DFT results

* FeMnF5 (Pnma): r²SCAN+U highest magnetic moment on any atom 4.14 μ_B, magnetic polarization J 0.00 T, energy by which FM order is favored over the best competing order -92 meV per magnetic atom